Calculated properties

Crystal & Space group & Case & measured & Functional & Remark & Result \\
\hline
monoclinic CoIrGeSi (100) surface & No. 4 & 9.3-Å-thick slab & - & LDA & doubtful: it includes the strain energy of another functional's geometry & surface energy 2.18 J/m² \\
CsCl-type ZnMn & - & - & Mn0.50Zn0.50 (alloy, β1, CsCl type, Pm-3m): ordered moment 3.4 μB (for Mn, canted, total Mn moment, neutron diffraction) & r2SCAN+rVV10 & - & density of states within about 0.4 eV of the Fermi level 0.390 states/eV per atom; largest spin moment on one atom 3.775 μB \\
tetragonal Zn₄Te₂SeS & No. 111 & neutral Te(S) center, 32 atoms per supercell, pure elements as reference & - & PBE+D3(BJ) & doubtful: it includes the strain energy of another functional's geometry & formation energy 1.01 eV \\
Li5ScN2Te & P4/mmm & Hg substituting for Sc, 1 in 4 & - & optB88-vdW & doubtful & density of states within about 0.4 eV of the Fermi level 0.154 states/eV per atom \\
Cu2InAlO4 & R-3m & (11-20) surface, 4.6 Å film & - & PBEsol & - & surface energy 1.06 J/m² \\
rhombohedral TlAgSe₂ (11-20) surface & No. 160 & 4.3-Å-thick slab & - & PBEsol+D3(BJ) & doubtful: it includes the strain energy of another functional's geometry & surface energy 0.48 J/m² \\
trigonal MoSi₃C₄ & No. 156 & - & - & MACE-MPA-0 (machine-learned potential) & - & elastic constant C44 95.88 GPa; Poisson's ratio (Hill average) 0.245; longitudinal speed of sound in a polycrystal 8.960 km/s; transverse speed of sound in a polycrystal 5.207 km/s; elastic Debye temperature 773.2 K \\
Sn₂CuAu & - & (10-10)-oriented film, ~7 Å thick, outermost Sn replaced by Bi & - & PBE & - & work function 4.16 eV \\
triclinic Ge₂Si₃ & No. 2 & neutral Cuᵢ center, 30-atom simulation cell, Ge-rich chemical potentials & - & LAK & doubtful: it includes the strain energy of another functional's geometry & formation energy 2.26 eV \\
tetragonal AgTi (110) surface & No. 129 & 8.0-Å-thick slab & - & r2SCAN & doubtful: it includes the strain energy of another functional's geometry & surface energy 1.80 J/m² \\
tetragonal Zr₃HfO₈ & No. 111 & neutral Zrᵢ center, 24 atoms per supercell, pure elements as reference & - & MACE-MPA-0 (machine-learned potential) & - & formation energy 4.53 eV \\
SrCaPBr & P4/mmm & - & - & PBE & - & volume 28.9 Å³ per atom \\
orthorhombic NiFe₃B₂ (110) surface & No. 42 & 7.2-Å-thick slab & - & PBEsol & - & mean distance to the nearest neighbour 2.028 Å; distance between the film's outermost nuclei 6.358 Å; shortest distance between two atoms 1.904 Å \\
trigonal MoTiN₂ (10-10) surface & No. 164 & 7.4-Å-thick slab & - & r2SCAN & doubtful: it includes the strain energy of another functional's geometry & surface energy 2.21 J/m² \\
triclinic NbSe₂Br₂ & No. 2 & freestanding sheet, 2L & - & LDA & - & electron affinity 4.46 eV \\
trigonal SnGe₂ & No. 156 & neutral Va(Ge) center (next to 1 Ge and 3 Sn), 24-atom simulation cell, Ge-rich chemical potentials & - & PET-MAD-S 1.6 (machine-learned potential) & - & formation energy 1.81 eV \\